Computed values

compound  space group  case  method  work function Φ [eV]
TiNbC2  R-3m  (11-20)-oriented surface, film thickness 9.3 Å  LDA  4.22
In2Ga  I4/mmm  (001)-oriented surface, film thickness 18.9 Å  r2SCAN+D3(BJ)  4.16